LDA predicts that a neutral Al-on-Ga antisite in a sheet of GaAlSe3 (30-atom cell) (remark: doubtful) has an electron affinity χ of 4.51 eV.
HSE06 predicts that a (1 0 0)-oriented surface of Hg2CdS3 (space group I-4m2, no. 119) (6.2 Å slab) has a calculated electronic band gap of 1.89 eV.
HSE06 gives Sn3CaGeO9 (space group C2, no. 5) a calculated electronic band gap of 3.58 eV.
Experimentally, bulk Zn2SiO4 (willemite, R-3) has a band gap of 5.4 eV. r²SCAN predicts that the (101) surface of Zn2SiO4 (space group I-42m) (12.1 Å film) has a calculated direct gap E_g,dir of 3.517 eV.
r2SCAN+SOC predicts that LaCaBa2Te4 (space group P2/m, no. 10) has a N(E) within ~0.4 eV of E_F of 0.357 states/eV per atom.
GGA-PBEsol gives Co2Y2Mg3 (space group Cmmm, no. 65) a N(E) within ~0.4 eV of E_F of 0.850 states/eV per atom.
TM predicts that Se replacing Br (SeBr) in RuK2Br6 (space group Fm-3m, no. 225) (on 1 of 24 sublattice sites) (remark: doubtful: it includes the strain energy of another functional's geometry) has a substitutional energy of 1.24 eV.
r²SCAN gives VZr3HfN5 (space group I4mm, no. 107) (remark: not the ground state) a ΔE_f of -1.78 eV atom⁻¹.
HISS gives a (1 0 0)-oriented surface of CrPdO4 (space group I41md, no. 109) (9.5 Å slab) a maximum local spin moment of 1.847 μB.
MACE-MPA-0 (machine-learned potential) predicts that PtSn3Te8 (space group P-3m1, no. 164) has a stiffness matrix element C44 of 5.16 GPa, a maximum zone-centre vibrational frequency of the computational cell of 144.2 cm-1, an excess enthalpy over a mechanical mixture of P-3m1 PtTe2 and P-3m1 SnTe2 of 5.898 meV per atom, an isotropic Poisson ratio (VRH) of 0.410, a polycrystalline P-wave velocity of 2.651 km/s and a transverse elastic wave velocity in the polycrystal of 1.034 km/s.
r2SCAN+rVV10 predicts that a (1 1 0)-oriented surface of ZnAu2Mn (space group Fm-3m, no. 225) (6.6 Å slab) has a net spin moment of 1.13 Bohr magnetons per atom.
GGA-PBEsol predicts that Co substituting for Cu in Cu2Cr3TaS8 (space group P2/m) (1 in 4) (remark: not the ground state; doubtful) has a N(E) within ~0.4 eV of E_F of 0.400 states/eV per atom, a degree of spin polarisation around E_F of 28.60 %, a M_tot per cell of 15.67 μB and a maximum local spin moment of 2.515 μB.
HSE06 gives Au replacing Pd (AuPd) (site 4 of 4) in In2Pd8La (space group P-1, no. 2) (on 1 of 24 sublattice sites) (remark: doubtful: it includes the strain energy of another functional's geometry) a substitutional energy of 0.34 eV.
sX-LDA gives Mg replacing Ta (MgTa) (site 2 of 2) in Ta4SrO11 (space group P6322, no. 182) (on 1 of 8 sublattice sites) (remark: doubtful) a calculated largest eigenvalue gap in the neighborhood of the Fermi level of 1.439 eV.
r²SCAN gives CuTiZr2 (space group P4/mmm, no. 123) an atomic volume of 18.7 Å³/atom.
PBEsol+DMFT predicts that Ni2PtCo (space group P4/mmm, no. 123) has a largest persistent d-electron local moment in the paramagnet of 1.378 μB and a maximum instantaneous local moment of a d shell of 1.809 μB.
r²SCAN predicts that a (1 1 0)-oriented surface of InPd2Mg3 (space group P4/mmm, no. 123) (4.4 Å slab) has a ⟨d_NN⟩ of 2.731 Å, an extent of the slab's atomic coordinates along the surface normal of 2.548 Å and a minimum interatomic distance of 2.647 Å.
r2SCAN+rVV10 gives Ni replacing Ir (NiIr) in D019 Ir3W (on 1 of 18 sublattice sites) a N(E) within ~0.4 eV of E_F of 0.565 states/eV per atom.
HSE06 predicts that a (0 0 1)-oriented surface of CrZrB (space group P4/nmm, no. 129) (6.7 Å slab) has an electron work function of 3.60 eV.
SG4 predicts that InCu2Zr (space group Fm-3m, no. 225) has a calculated electronic band gap of 0.00 eV.
GGA-PBEsol gives the (110) surface of MoIr2Al (space group P4/mmm) (4.0 Å film) a surface energy σ of 2.96 J/m^2.
r2SCAN+rVV10 predicts that a (1 0 0)-oriented surface of Cu2Ni7La3 (space group C2/m, no. 12) (4.1 Å slab) (remark: doubtful: the average over energy may be far from the value at the Fermi level itself, and can even change the other way) has a N(E) within ~0.2 eV of E_F of 0.779 states/eV per atom.
PET-OMAD-S (machine-learned potential) gives CdAg2SiSe2Te2 (space group C2, no. 5) a G_Hill of 14.85 GPa, an E_VRH of 40.31 GPa and an isotropic Poisson ratio (VRH) of 0.358.
MS2 predicts that a (1 0 0)-oriented surface of AcHO2 (space group P21, no. 4) (12.7 Å slab) has a calculated electronic band gap of 3.33 eV.